First-principles data

## CuZnS2 [P-4m2]
PBE results
DOS near E_F (about ±0.4 eV): 0.590 states/eV per atom
Hill shear modulus: 22.15 GPa
Young's modulus E in the Hill approximation: 60.46 GPa
elastic modulus C11: 106.9 GPa
elastic modulus C12: 47.15 GPa
elastic modulus C13: 66.52 GPa

## Ga3PAs2 [Imm2], (100)-oriented surface, t_film = 8.0 Å
PBE0@PBE results
ionization energy: 5.8 eV

## rh-In2O3, (0001)-oriented surface, t_film = 14.6 Å
HSE06@PBE results
theoretical energy band gap: 2.7 eV
lab value: bulk In2O3 (corundum (α), R-3c): optical gap 3.7 eV

## CrVO4 [I41md], (110) surface, 9.1 Å film
PBE results
electron affinity χ: 6.0 eV